Computed values

Crystal & System & Functional & Lowest optical-branch frequency at the BZ center (negative for an imaginary mode) [cm⁻¹] \\
\hline
C & sheet, +0.8% biaxial strain in its plane & DFT-PBE & 870.6 \\